An O atom (bonded to 1 In and 2 Ga at 1.88 to 2.23 Å) in low-density non-crystalline InGaZnO4 (mass density 5.24 g/cm³) (defect-free, quenched sample 1) was studied in r2SCAN with semicore states (remark: such values missed their lab check; a learned potential made the glass), where its oxygen-17 quadrupolar coupling C_Q equals 4.60 MHz. An O atom (bonded to 3 In and 1 Zn at 1.95 to 2.25 Å) in non-crystalline In–Ga–Zn oxide with [In]:[Ga]:[Zn] = 4:2:3 (defect-free, quenched sample 5) was studied in r2SCAN (remark: such values missed their lab check; a learned potential made the glass; the sign means little, as η is near 1), where its oxygen-17 quadrupolar coupling C_Q equals -1.45 MHz and its ηQ equals 0.92. An O atom (bonded to 4 Zn; 3.89 Å from the defect) at interstitial H (charge +1; as a hydroxyl; nearest metals Zn at 2.4 Å, Zn at 2.4 Å, Zn at 2.5 Å, Zn at 2.9 Å and Zn at 2.9 Å) in amorphous indium zinc oxide with an atomic In:Zn ratio of 1:3 was studied in LAK on r2SCAN geometries (remark: such values missed their lab check; a learned potential made the glass; the sign means little, as η is near 1), where its oxygen-17 quadrupolar coupling C_Q equals -1.78 MHz. Within HSE06 on r2SCAN geometries, an O atom (bonded to 3 Ga; 3.17 Å from the defect) at interstitial H (charge -1; as a hydroxyl; nearest metals Ga at 2.4 Å, Zn at 2.4 Å, Ga at 2.7 Å, Ga at 2.8 Å and Ga at 2.8 Å) in amorphous gallium zinc oxide with an atomic Ga:Zn ratio of 1:1 (remark: such values missed their lab check; a learned potential made the glass; metals trap two of the electrons, and in HSE06 such forms are almost never as stable as charge +1; includes a lasting rearrangement of the glass) is found to have an oxygen-17 quadrupolar coupling C_Q of 5.30 MHz.